Simulation summary

PBEsol gives BaCa2Zn2Ga2 (space group R-3m) a lowest ω_opt(Γ) (< 0 if imaginary) of 58.98 cm^-1.
r2SCAN predicts that a K(Ca) center in tetragonal CaAgAsO4 (space group #82) (1-in-4 replacement) has an average bond length at the dopant site (4 nearest neighbors) of 2.684 Å and a relative change in volume per atom of -3.669 %.
PBEsol predicts that an In(Ge) center in tetragonal K2CdGeO4 (space group #82) (1-in-4 replacement) has a net spin magnetization integrated over the cell of 1 Bohr magnetons and a maximum atom-resolved spin moment of 0.146 Bohr magnetons.
r2SCAN-L gives a Br(Te) center (site 2 of 3) in monoclinic PtPd3Te8 (space group #12) (1-in-24 replacement) a density of states within about 0.4 eV of the Fermi energy of 0.470 states/eV per atom.
HSE06 gives tetragonal TiVAs (100) (space group #129) (t_film = 10.6 Å) a calculated energy band gap of 0.00 eV.
TM gives monoclinic LaAlO3 (001) (space group #15) (t_film = 11.3 Å) an ionization potential (IP) of 4.80 eV.
HISS gives a neutral N(i) center in tetragonal MgAuCu2 (space group #123) (periodic cell with 32 atoms) a density of states within about 0.4 eV of the Fermi energy of 0.239 states/eV per atom.
HISS predicts that tetragonal K2NaCdF6 (100) (space group #87) (t_film = 6.0 Å) has an E_vac − EF of 9.33 eV.
r2SCAN gives Pb3SnSe3Te (space group Amm2) a lattice parameter a of 4.403 Å, a b-axis lattice constant of 12.47 Å and a lattice constant c of 8.808 Å.
LDA predicts that half-Heusler LiGaSi (110) (t_film = 16.4 Å) (remark: doubtful) has an E_vac − EF of 4.27 eV.
PBEsol gives an As(Se) center (next to 2 Cd and 2 Zn) in monoclinic Cd3Zn5S5Se3 (space group #8) (1-in-6 replacement) a ΔE_sub of 1.84 eV.
r2SCAN+SOC predicts that a neutral V(In) center in tetragonal PdCu2In (space group #123) (periodic cell with 32 atoms) has a density of states within about 0.4 eV of the Fermi energy of 0.321 states/eV per atom.